DFT results

We ran r²SCAN+rVV10 on TcVBr2Cl4 in C2 and found that its calculated band gap is 0.85 eV.
We ran DFT-r2SCAN on Co3LiGe2 in P6/mmm and found that its calculated band gap is 0.00 eV.
When PtCs2N2 in Immm is calculated with DFT-HSE06, the calculated band gap is 1.54 eV.
When NiMnSb2 in P-3m1 is calculated with DFT-r2SCAN, the calculated band gap is 0.00 eV.
When Pb2O(SO4) in C2/m is calculated with DFT-HSE06, the calculated band gap is 4.17 eV.
When ZnCuNaS2 in P3m1 is calculated with HSEsol, the calculated band gap is 1.39 eV.
When AuLu16Li15O32 in Pmm2 is calculated with DFT-HSE06, the calculated band gap is 4.23 eV.
We ran DFT-HSE06 on Hg2SnSe4 in I-4 and found that its calculated band gap is 1.01 eV.
When Hg2P2Se6 in R-3 is calculated with DFT-HSE06, the calculated band gap is 1.79 eV.
We ran DFT-HSE06 on La3SbSe3 in R3c and found that its calculated band gap is 1.01 eV.
We ran DFT-r2SCAN on LiLuH3 in P63/mmc and found that its calculated band gap is 0.00 eV.
When Pb2BaF6 in P3 is calculated with HSEsol, the calculated band gap is 5.06 eV.
We ran HSEsol on Au2CsAs in Fd-3m and found that its calculated band gap is 1.85 eV.
We ran DFT-HSE06 on Li3N in Fm-3m and found that its calculated band gap is 5.03 eV. Experimentally, Li3N (P6/mmm) has a band gap of 2.2 eV (300 K).
When AlCuPN3 in C2221 is calculated with HSEsol, the calculated band gap is 2.96 eV.
When Cs3Au2Br in P4/mmm is calculated with DFT-HSE06, the calculated band gap is 1.99 eV.
When MgSiF6 in P312 is calculated with r²SCAN0, the calculated band gap is 12.01 eV.
We ran DFT-r2SCAN on LaLiSb in F-43m and found that its calculated band gap is 0.00 eV.
When KAuSn2 in I-42m is calculated with DFT-HSE06, the calculated band gap is 0.67 eV.
We ran DFT-HSE06 on Tl2AlF5 in P4/mbm and found that its calculated band gap is 4.96 eV.
We ran r²SCAN+rVV10 on tetragonal KHF2 and found that its calculated band gap is 8.01 eV.
We ran DD-RSH-CAM with spin-orbit coupling on K2RbAs7 in P-1 and found that its calculated band gap is 2.60 eV.
We ran DFT-HSE06 on Rb3TeBr in R3c and found that its calculated band gap is 2.41 eV.
We ran DFT-HSE06 on LiAsO3 in R3c (no spin) and found that its calculated band gap is 3.53 eV.